Q: What does r²SCAN on r²SCAN+rVV10 geometries give for a surface Ru atom (bonded to 9 Ru, and to Ga of the adsorbate; 1.2 Å below the adsorbate-free surface's top heavy atom) beside reacted GaCl3 (split into ClGa (on Ru) and 2 × Cl (on Ru)) on Ru(0001) surface with a 1/4 ML p(2×2) oxygen adlayer in hcp hollow sites (coverage 0.99 per nm²) (remark: other products may be lower)?
A: The atoms-in-molecules (AIM) charge on Ru in the ground state is -0.11 e and the QTAIM charge of Ru in the presence of the core hole, including the hole's charge is -0.41 e.

Q: What does r²SCAN on r²SCAN+rVV10 geometries give for a surface Ru atom (bonded to 6 Al and 4 Ru, and to Cl of the adsorbate; level with the adsorbate-free surface's top heavy atom; one of 4 alike) beside reacted SiMeCl3 (split into CH3Si (on Al and Ru) and 3 × Cl (on Al and Ru)) on bare RuAl(110) surface (coverage 1.00 per nm²) (remark: other products may be lower)?
A: The atoms-in-molecules (AIM) charge on Ru in the ground state is -1.59 e, the QTAIM charge of Ru in the presence of the core hole, including the hole's charge is -1.46 e and the highest minus lowest initial-state Ru 3d5/2 core-level shift (CLS) among like atoms is 0.10 eV.